First-principles data

crystal  symmetry  theory  result
NiMnSe2  P-4m2  r²SCAN+rVV10  Js 0.42 T; spin polarisation P(EF) 100 %
monoclinic Tl₂U₂TiSe₆ (thallium uranium titanium selenide)  C2/m, #12  r²SCAN+rVV10  Js 0.22 T; spin polarisation P(EF) 100 %
rhombohedral K₂CoBr₆ (potassium cobalt bromide)  R3̄m, #166  r²SCAN+U+rVV10  Js 0.047 T; spin polarisation P(EF) 60 %
tetragonal La₂MnNi₉ intermetallic  P4/mmm, #123  DFT-r2SCAN  Js 0.44 T; spin polarisation P(EF) -52 %
trigonal CsCd₂NpBr₈ (cesium cadmium neptunium bromide)  P3̄, #147  r²SCAN+rVV10  Js 0.11 T
NaNiMnTe3  P21/m  DFT-r2SCAN  Js 0.19 T; spin polarisation P(EF) 40 %
CsYbInTe3  Cmcm  r²SCAN+rVV10  Js 0.007 T; spin polarisation P(EF) -84 %
cubic Sc₄MgFe intermetallic  F4̄3m, #216  DFT-r2SCAN  Js 0.036 T; spin polarisation P(EF) -8 %
orthorhombic Y₂Ga intermetallic  Pnma, #62  DFT-r2SCAN  Js 0.15 T; spin polarisation P(EF) 89 %
Sc2MnPd  P4/mmm  DFT-r2SCAN  Js 0.52 T; spin polarisation P(EF) -20 %
rhombohedral BiNi₂FeO₆ (bismuth nickel iron oxide)  R3, #146  r²SCAN+U  Js 0.53 T
HfMoGa6  P4/mmm  DFT-r2SCAN  Js 0.026 T; spin polarisation P(EF) 30 %
Sr2MnPt3As4  P-4m2  DFT-r2SCAN  Js 0.24 T; spin polarisation P(EF) -8 %
monoclinic K₂AcUS₄ (potassium actinium uranium sulfide)  P2/m, #10  r²SCAN+rVV10  Js 0.15 T
trigonal RbCaCrCl₆ (rubidium calcium chromium chloride)  P3̄1c, #163  r²SCAN+U+rVV10  Js 0.13 T
Nb5V5Si6  Pm  DFT-r2SCAN  Js 0.066 T; spin polarisation P(EF) 8 %
tetragonal Ti₃Au₂Al intermetallic  P4/mmm, #123  DFT-r2SCAN  Js 0.096 T; spin polarisation P(EF) 12 %
rhombohedral RbMn₃(CO₃)₄  R32, #155  r²SCAN+U  Js 0.71 T; spin polarisation P(EF) 100 %
CrFe3Pd6  P21/m  DFT-r2SCAN  Js 0.92 T; spin polarisation P(EF) -48 %
stillwellite-(Ce) (CeSiBO₅)  -  r²SCAN+U  Js 0.13 T
rhombohedral Nb₆Cu₇ intermetallic  R3̄m, #166  DFT-r2SCAN  Js 0.14 T; spin polarisation P(EF) -3 %
LaHfFe10  Pmmm  DFT-r2SCAN  Js 1.57 T; spin polarisation P(EF) -55 %
Cr2VI6  C2/m  r²SCAN+U+rVV10  Js 0.43 T
FeVTe4  Pmn21  r²SCAN+rVV10  Js 0.064 T; spin polarisation P(EF) -5 %